First-principles data

| formula | symmetry | theory | result |
|---|---|---|---|
| Ba3Sr3Sb4As2 | P-62m, No. 189 | r²SCAN+rVV10 | me* in the ab plane 1.9 m₀; electron effective mass along the c axis 0.051 m₀ |
| (SCl3)(AsF6) | P2_12_12_1, No. 19 | HSE06 | calculated E_gap 5.21 eV |
| Ca2FeSbO6 | P2_1/m, No. 11 | r²SCAN+U | ratio of bulk modulus to shear modulus 1.88; longitudinal acoustic velocity 7.52 km/s; shear-wave speed cs 4.20 km/s; Debye velocity 4.67 km/s; characteristic Debye temperature Θ 612 K; minimum phonon thermal conductivity 1.7 W/mK |
| CsCoAcF6 | Imma | r²SCAN+U | 5p orbital population per Cs atom (occupied states) 5.9; DOS-weighted average of E − E_VBM over occupied Cs 5p states -6.59 eV; 3d orbital population per Co atom (occupied states) 7.1; DOS-weighted average of E − E_VBM over occupied Co 3d states -2.05 eV; 6d orbital population per Ac atom (occupied states) 0.8; DOS-weighted average of E − E_VBM over occupied Ac 6d states -4.31 eV |
| LaZn3Ga | I4mm, No. 107 | r2SCAN | electric field gradient Vzz at La 7.15 ×10²¹ V/m²; La-site field-gradient asymmetry parameter 0.00; magnitude of the La quadrupole coupling constant 35.6 MHz; highest zero-field quadrupole resonance frequency of the La nuclei 7.63 MHz; electric field gradient Vzz at Ga 2.80 ×10²¹ V/m²; Ga-site field-gradient asymmetry parameter 0.00 |
| C26H24N2O6 | P-1, No. 2 | r²SCAN+rVV10 | elastic modulus c24 1.7 GPa; elastic modulus c25 0.4 GPa; elastic modulus c26 4.0 GPa; elastic modulus c34 0.9 GPa; elastic modulus c35 -0.8 GPa; elastic modulus c36 -0.2 GPa |
| Sr2Au6SiAs | Pmmn, No. 59 | r2SCAN | electric field gradient Vzz at As -6.81 ×10²¹ V/m²; As-site field-gradient asymmetry parameter 0.67; magnitude of the As quadrupole coupling constant 51.2 MHz; highest zero-field quadrupole resonance frequency of the As nuclei 27.4 MHz |
| RbWBr6 | C2/c, No. 15 | r²SCAN+U+rVV10 | fully spin-polarised energy range at the top of the valence band 0.44 eV; conduction band edge splitting ΔEc between spin channels 0.78 eV |
| Pt12InSn3 | P4/mmm, No. 123 | r2SCAN | ρλ product along the least favorable axis 36.6 ×10⁻¹⁶ Ω m² |
| NbO2F | P-1, No. 2 | r2SCAN | conduction-band effective mass at 24° from [1−10] 0.53 m₀; conduction-band effective mass at 19° from [011] 1.1 m₀; conduction-band effective mass at 20° from [11−1] 44 m₀ |
| BaSr2LaIr | P4/mmm | r2SCAN | distance between the nearest lanthanum and iridium atoms 2.77 Å; distance between the nearest strontium and iridium atoms 3.09 Å; distance between the nearest barium and strontium atoms 4.15 Å |
| TiMnSn | P63/mmc | r2SCAN | density of electronic states at εF 0.60 per eV per atom |
| CaLa2Y | R-3m, No. 166 | r2SCAN | bulk modulus B 24 GPa |
| C12H12N2O3 | P-1, No. 2 | r²SCAN+rVV10 | shear modulus G 6.6 GPa; modulus of elasticity 17.5 GPa; Poisson's coefficient ν 0.32; crystallographic density Dx 1.50 g/cc; bulk modulus of elasticity 14.0 GPa; universal anisotropy 2.2 |
| Zr4AsP2 | Cmcm, No. 63 | r2SCAN | 3p orbital population per P atom (occupied states) 3.7; band center ε_3p − EF of occupied P states -4.24 eV |
| Zr2Ag3In3 | Pmmm | r2SCAN | electric field gradient Vzz at Zr 2.09 ×10²¹ V/m²; Zr-site field-gradient asymmetry parameter 0.79; magnitude of the Zr quadrupole coupling constant 8.91 MHz; highest zero-field quadrupole resonance frequency of the Zr nuclei 2.44 MHz |
| Na2LaBiO4 | P2/m, No. 10 | r2SCAN | volume 15.5 Å³ per atom |
| LaAgZn3 | P6_3/mmc, No. 194 | r2SCAN | imaginary dielectric function ε2 (interband only) at 3 eV 8.2; imaginary dielectric function ε2 (interband only) at 5 eV 5.9 |
| DyRuSi | Pnma, No. 62 | r2SCAN | E_form -0.89 eV per atom |
| Nd3Si2S8Br | C2/c, No. 15 | r2SCAN | energy separation ΔE to the next valence band 0.00 eV |
| WRu2P | P4/mmm, No. 123 | r2SCAN | W 5d partial density of states at the Fermi level per eV per W atom 0.58; Ru 4d partial density of states at the Fermi level per eV per Ru atom 0.34; P 3p partial density of states at the Fermi level per eV per P atom 0.11 |
| NaInSnSe4 | I-4, No. 82 | r²SCAN+rVV10 | me* in the ab plane 0.28 m₀; electron effective mass along the c axis 0.39 m₀ |
| Ba4GdSbO8 | Cmmm, No. 65 | r2SCAN | site-projected magnetic moment of Gd 6.82 Bohr magnetons |
| Y2Co5Ni5 | Pmmm, No. 47 | r2SCAN | volume 13.6 Å³ per atom |
| Ba2ZnSn2 | C2/m, No. 12 | r2SCAN | Drude plasma frequency 1.60 eV; root-mean-square Fermi velocity 2.56 ×10⁵ m/s; product of electrical resistivity ρ and carrier mean free path λ 58.9 ×10⁻¹⁶ Ω m²; lowest plasma frequency ωp 0.83 eV; ωp,max 2.14 eV; ρ0λ along the best axis 38.5 ×10⁻¹⁶ Ω m² |
| ordered AgIn0.5Ga0.5 | R3m, No. 160 | r2SCAN | width of the energy range where the principal components of Re ε differ in sign 0.00 eV; average interband dielectric loss factor ε″ over the 800–2500 nm band 45 |
| V5Mn6Ga | Immm, No. 71 | r2SCAN | site-projected magnetic moment of Ga -0.08 Bohr magnetons |
| TaRuPdPt | Pmmm | r2SCAN | magnitude of the Ru quadrupole coupling constant 50.7 MHz; highest zero-field quadrupole resonance frequency of the Ru nuclei 14.5 MHz; electric field gradient Vzz at Pd -3.28 ×10²¹ V/m²; Pd-site field-gradient asymmetry parameter 0.29; magnitude of the Pd quadrupole coupling constant 52.3 MHz; highest zero-field quadrupole resonance frequency of the Pd nuclei 15.4 MHz |
| K2RuOsP2 | P-4m2 | HSE06 | calculated E_gap 0.00 eV |
| NaCaBeCl5 | C2/c, No. 15 | r²SCAN+rVV10 | volume 24.6 Å³ per atom |
| CeBiCl6 | C2/m, No. 12 | r²SCAN+rVV10 | in-plane electron mass 2.7 m₀; electron DOS mass mde 6.4 m₀; NC (300 K) 4e+20 per cm³; E(next same-spin CB) − E(lowest CB) 0.04 eV; E_CBM(opposite spin) − E_CBM 0.81 eV; hole density-of-states effective mass 26 m₀ |
| C9H7FN2O | P2_12_12_1, No. 19 | r²SCAN+rVV10 shifted to the HSE06 gap | direct absorption onset at α = 1 μm⁻¹ 4.41 eV; calculated absorption threshold measured from the band-gap energy 0.26 eV; direct absorption onset at α = 10 μm⁻¹ 4.41 eV; direct contribution to the absorption coefficient at 589 nm 0.00 per μm; theoretical maximum power conversion efficiency of a 0.5 μm thick solar cell from direct absorption 0.0 % |